Crystal; System; Method; Remark; Result
the reaction MoH2Cp2* → MoH2(cyclo[CCHCHCHCH])(Cp)* + H* on Mo(110) precovered with 11.4 O per nm²; 1.75 nm² cell; harmonic transition-state theory on r²SCAN+rVV10//rev-vdW-DF2; "the same calculation in rev-vdW-DF2 missed its lab check on clean surfaces' barriers; the layer has a lower arrangement that the search missed; the barrier may be far too high, as the path may not begin at the reactant's lowest pose; the layer rearranges into a higher form than its reference, and a lower one may exist; may be too fast, as any rise to the separated fragments isn't counted"; "log10(kf/s⁻¹) at 200 °C -1.0; log10(kf/s⁻¹) at 300 °C 1.7; log10(kf/s⁻¹) at 400 °C 3.7; log10 γ (reaction probability per gas-phase collision with the surface, no blocking by the layer, 300 °C) 0.0"
dissociation of adsorbed SiH(CH3)3 into adsorbed Si(CH3)3 and H on Ru(0001); -; harmonic transition-state theory on optB88-vdW//rev-vdW-DF2; "the same calculation in rev-vdW-DF2 missed its lab check on barriers; it probably has a faster way to split; the saddle is mainly another motion than the bond's breaking"; "log10(kf/s⁻¹) at 200 °C 11.6; log10(kf/s⁻¹) at 300 °C 11.8; log10(kf/s⁻¹) at 400 °C 12.0; log₁₀(k_−1/s⁻¹), reverse step, per site with θ = 1 for each reacting adsorbate, T = 300 °C 3.2; log10 of the reactive sticking coefficient at 300 °C -0.1"